Computed values

We ran PET-OMat-S (machine-learned potential) on Hf3Nb3Sn2 (space group R-3) (2 + 2 superlattice) and found that its GH is 32.83 GPa, its Hill-averaged Young's modulus is 89.92 GPa, its Hill-averaged Poisson ratio is 0.369, its longitudinal sound velocity vl (polycrystalline) is 3.842 km s⁻¹, its aggregate shear-wave velocity VS is 1.750 km s⁻¹ and its elastic Debye temperature θD is 215.1 K.
We ran SevenNet-0+D3(BJ) (machine-learned potential) on monoclinic La2AgAuO4 (space group P2, monoclinic) (periodic 2/2 multilayer) and found that its GH is 30.23 GPa, its Hill-averaged Young's modulus is 82.21 GPa, its Hill-averaged Poisson ratio is 0.359, its longitudinal sound velocity vl (polycrystalline) is 4.306 km s⁻¹, its aggregate shear-wave velocity VS is 2.017 km s⁻¹ and its elastic Debye temperature θD is 257.6 K.
We ran PET-OMAD-S (machine-learned potential) on hexagonal ScCu2Al3 (space group P6/mmm, hexagonal) and found that its GH is 69.81 GPa, its Hill-averaged Young's modulus is 170.7 GPa, its C11 is 183.3 GPa, its C12 is 59.87 GPa, its C13 is 49.81 GPa and its C33 is 243.3 GPa.
We ran PET-MAD-S 1.6 (machine-learned potential) on hexagonal AlAg (space group P-6m2, hexagonal) (periodic 1/1 multilayer) and found that its GH is 29.31 GPa, its Hill-averaged Young's modulus is 79.48 GPa, its Hill-averaged Poisson ratio is 0.356, its longitudinal sound velocity vl (polycrystalline) is 4.398 km s⁻¹, its aggregate shear-wave velocity VS is 2.082 km s⁻¹ and its elastic Debye temperature θD is 273.6 K.